NiAu5, (100) film, about 13 Å thick ({100} on the underlying tetragonal axes), with Zn for the outermost Au | HSEsol+SOC | electronic density of states near the Fermi level (within about 0.2 eV): 0.307 states/eV per atom
Ca8Sb5Te in I-4, neutral antimony vacancy (site 2 of 2), 28-atom supercell, elemental reference states | r²SCAN+SOC (remark: doubtful: it includes the strain energy of another functional's geometry) | E_form: 1.90 eV